Computed values

| Compound | Space group | System | Method | Median phonon group velocity (heat-carrying modes, κ_max direction) [km s⁻¹] | Median τ of heat-carrying phonons along the κ_max direction [ps] |
|---|---|---|---|---|---|
| As₄Ca₃In₂ | Pnnm | at a temperature of 600 K | r²SCAN+rVV10 | 1.9 | 3.6 |